DFT results

trigonal ZrSnS2Se2 (P3m1) was studied in PBE+D3(BJ), where its V/N equals 22.9 Å3/atom.
hexagonal WSbI (P-6m2) was studied in LDA (remark: doubtful: it includes the strain energy of another functional's geometry), where its formation enthalpy equals 0.37 eV/atom.
monoclinic Eu2BN2I (P21/m) was studied in PBE+U, where its net magnetic moment μ equals 2.33 μB/atom.
tetragonal Sn2LaKO6 (P4/mmm) was studied in PBE, where its lattice parameter a equals 4.088 angstrom, its unit-cell parameter c equals 8.243 angstrom, its density equals 6.165 g/cm³, its mean NN distance equals 2.205 angstrom, its smallest first-neighbour distance of lanthanum equals 2.715 angstrom and its distance from La to its farthest first-shell neighbor equals 2.891 angstrom.